compound & functional & remark & result \\
\hline
a-Sb10As9Si5S76 & a learned potential & the network and its density may be an artifact of the potential & average coordination 2.294 \\
a-As11Sb10Se79 & r2SCAN+rVV10 & - & mean coordination number ⟨r⟩ 2.211; ΔE_form -0.017 eV per atom \\
a-Sb16Ge8Si5Se71 & a learned potential & - & average coordination 2.446 \\
amorphous Sb24S76 & r2SCAN+rVV10 & - & mean coordination number ⟨r⟩ 2.260; ΔE_form -0.092 eV per atom \\
a-Si71H29 (ρ = 2.209 g/cm³) & r2SCAN+rVV10 & a learned potential made the glass & mean coordination number ⟨r⟩ 4.002 \\
a-Sb37S63 & r2SCAN+rVV10 & - & mean coordination number ⟨r⟩ 2.420; ΔE_form -0.195 eV per atom \\
a-Sb37Se51S12 & r2SCAN+rVV10 & - & mean coordination number ⟨r⟩ 2.460 \\
a-Sb20As13Se67 & a learned potential & the network and its density may be an artifact of the potential & average coordination 2.433 \\
a-Sb15S85 & r2SCAN+rVV10 & - & mean coordination number ⟨r⟩ 2.154; ΔE_form -0.022 eV per atom \\
a-Sb8Se92 & r2SCAN+rVV10 & - & mean coordination number ⟨r⟩ 2.080; ΔE_form 0.033 eV per atom \\
a-Sb22Se78 & a learned potential & the network and its density may be an artifact of the potential & average coordination 2.305 \\
a-Sb25As14Se61 & r2SCAN+rVV10 & - & mean coordination number ⟨r⟩ 2.450 \\
amorphous Sb13As11Si6S53.9Se16.1 & a learned potential & the network and its density may be an artifact of the potential & average coordination 2.378 \\